| crystal | space group | system | theory | remark | result |
|---|---|---|---|---|---|
| amorphous In-Ga-Zn oxide (In:Ga:Zn = 10:1:1) | - | O atom (bonded to 2 In and 1 Ga at 1.84 to 2.24 Å), defect-free, quenched sample 7 | r2SCAN with semicore states | such values missed their lab check; a learned potential made the glass | quadrupole coupling C_Q of ¹⁷O 5.02 MHz |
| amorphous indium gallium zinc oxide with an atomic ratio of In:Ga:Zn = 3:1:1 | - | O atom (neighbours Ga at 1.86 Å (which has 4 O), In at 2.06 Å (4 O), In at 2.18 Å (6 O)), sample 5, generated by quenching, no defect introduced, smeared by 1 eV, energy axis anchored to the peak position measured for ZnO | r2SCAN with a full core hole | not checked against measurements; a learned potential made the glass | peak cross-section of the O K-edge absorption (1st of 2 peaks) 0.98 Mb; peak cross-section of the O K-edge absorption (2nd of 2 peaks) 0.91 Mb |
| AlN:Fe (8.33 cat%), layered hexagonal structure with the layers fixed flat | - | no applied stress, one SQS realization with cell contents Al₄₄Fe₄N₄₈ | r2SCAN+rVV10 | not checked against measurements | energy relative to the wurtzite phase 208.1 meV per formula unit |
| Si₄₄O₆₆ model of amorphous SiOₓ with x = 1.5 | - | reaction Si-O + NH3 → Si-NH2 + H-O of one molecule with one Si-O bond, single typical site: bond length 1.63 Å, Si under attack with 4 O neighbors, departing O with 2 Si neighbors and a bond angle of 156° | r2SCAN on r2SCAN+rVV10 geometries | barely checked against measurements; the glass is a bond-switching model; probably about 0.2 eV too low, to judge by coupled cluster on molecules | transition-state energy (relative to the free gas and the empty glass) 1.92 eV; activation barrier (from the molecule's lowest state beside the bond) 2.07 eV |
| wurtzite zinc oxide | #186 | Mo_Zn defect, N↑ − N↓ equivalent to 0 μB at q = +4 and 1 μB at q = +3 | HISS | an unsure charge correction | mass-weighted displacement ΔQ between the charge states (+4/+3) 3.53 amu^½ Å; largest displacement of an atom between the charge states (+4/+3) 0.16 Å |
| cuprous oxide | #224 | N_O defect, N↑ − N↓ equivalent to 1 μB at q = 0 and 0 μB at q = -1 | HISS | - | mass-weighted displacement ΔQ between the charge states (0/-1) 2.90 amu^½ Å; largest displacement of an atom between the charge states (0/-1) 0.17 Å |
| gas-phase abstraction Cu(hfac)(vtms) + CH3 → Cu(Si(CH2)(CH3)2(CHCH2))(hfac) + CH4 | - | hfac: hexafluoroacetylacetonate, vtms: vinyltrimethylsilane, SiC5H12 | ωB97X-D3(BJ) | - | C-H distance (reacting bond in the first reactant) 1.10 Å; C-H Mayer bond order (reacting bond in the first reactant) 0.92; Hirshfeld charge on the Cu in the first reactant 0.46 e; Hirshfeld charge on the C at the reaction site in the first reactant -0.23 e |
| zirconium nitride | #225 | free-standing 1.03 nm diameter [100] nanowire, 32 atoms/cell, cell formula Zr₁₆N₁₆ | RPBE on rescaled r2SCAN geometries | not checked against measurements | excess energy over the bulk crystal (0 K) 0.438 eV/atom; excess energy per nominal surface area (0 K) 1.49 J/m² |